Calculated properties

Task: estimate the TM result for a neutral Ti vacancy defect in Ti₃IrRhIn₃ (space group P6̄) (24-atom cell, μ_i = μ_i(pure element)) (remark: doubtful: it includes the strain energy of another functional's geometry).
Answer: formation energy 2.96 eV

Task: estimate the PBEsol result for As substituting for Ti in TiS2 (space group I41/amd) (1 in 8).
Answer: computed HOMO-LUMO gap 0.000 eV